Computed values

compound, space group, functional, result
FeRu₂V, "Fm3̄m, cubic", r²SCAN, 3d orbital population per V atom (occupied states) 3.8; DOS-weighted average of E − EF over occupied V 3d states -2.66 eV; 3d orbital population per Fe atom (occupied states) 6.4; DOS-weighted average of E − EF over occupied Fe 3d states -3.86 eV; 4d orbital population per Ru atom (occupied states) 7.4; DOS-weighted average of E − EF over occupied Ru 4d states -3.02 eV
Ca5YS6, C2/m, r²SCAN, DOS(EF) 0.20 per eV per atom
Cs2NaEuCl6, Fm-3m, r2SCAN+rVV10, electron DOS mass mde 3.4 m_e; Nc at 300 K 1.6e+20 cm^-3; energy of the opposite-spin conduction band minimum above the CBM 4.02 eV; effective mass (holes) 3.8 m_e; DOS effective mass m*_DOS (holes) 4.8 m_e; VB effective density of states at 300 K 2.7e+20 cm^-3
AsRhSb, "P2₁/c, monoclinic", r²SCAN, ΔHf -0.56 eV atom⁻¹
IrRhTi₄, "P4/mmm, tetragonal", r²SCAN, Ti–Ir nearest-neighbor distance 2.68 Å; Ti–Rh nearest-neighbor distance 2.68 Å
MnSe₈Ta₄, "P6₃/mmc, hexagonal", r²SCAN, Mn-site μ_spin magnitude (incl. SOC) 4.22 Bohr magnetons
CaP₆Pt₄, "C2/c, monoclinic", r2SCAN + SOC, r2SCAN band gap with spin-orbit coupling 0.47 eV
CrIrP₂Sr, "I4̄m2, tetragonal", r²SCAN, Cr NQCC (absolute value) 7.68 MHz; highest-frequency Cr NQR line 3.84 MHz; Vzz(P) 3.26 ×10²¹ V/m²; EFG asymmetry (P) 0.63
C₁₄Cl₉Pr₁₄, "Pc, monoclinic", r²SCAN, shortest C–C bond length 1.32 Å; Pr–C nearest-neighbor distance 2.41 Å; Pr–Cl nearest-neighbor distance 2.89 Å
BMgO₄V, "Cmcm, orthorhombic", r2SCAN+U, V NQCC (absolute value) 9.06 MHz; highest-frequency V NQR line 1.90 MHz; Vzz(B) -0.59 ×10²¹ V/m²; EFG asymmetry (B) 0.79; B NQCC (absolute value) 0.576 MHz; highest-frequency B NQR line 0.317 MHz
C₄H₁₂CuN₁₀O₂, "P2₁/c, monoclinic", r2SCAN+rVV10, B/G 2.04; longitudinal acoustic velocity 4.27 km/s; transverse acoustic velocity 2.33 km/s; mean sound velocity vm 2.60 km/s; Debye temperature TD 375 K; κ_min 1.2 W m-1 K-1
ordered Hf₀.₇₅Zr₀.₂₅Co, "R3̄m, rhombohedral", r²SCAN, ΔHf -0.39 eV atom⁻¹
LaCmV₂O₈, "I4̄m2, tetragonal", r²SCAN, mh* (ab plane) 11 m_e; hole mass parallel to the c-axis 4.4 m_e
LaNaO₈Te₂, "I4̄, tetragonal", HSE06, "computed smallest direct band-gap energy Eg,dir 4.32 eV; computed SOC-corrected band gap 4.31 eV; computed lowest direct bandgap including spin-orbit interaction 4.31 eV"
AsCCrNa₃O₇, "P2₁/m, monoclinic", r2SCAN+U, distance to the convex hull 76 meV atom⁻¹; ρ_calc 3.29 g/cm^3
Cs2Cu2ZrSe4, C222, HSE06, computed band gap 2.62 eV